Calculated properties

YbCuAl (P-62m) was studied in r2SCAN, where its electrons per atom (filled shells, Yb 5d) equals 2.1, its band centre from the Fermi level (filled shells, Yb 5d) equals -2.72 eV, its electrons per atom (filled shells, Yb 4f) equals 13.7, its band centre from the Fermi level (filled shells, Yb 4f) equals -0.35 eV, its electrons per atom (filled shells, Cu 3d) equals 9.7 and its band centre from the Fermi level (filled shells, Cu 3d) equals -3.42 eV.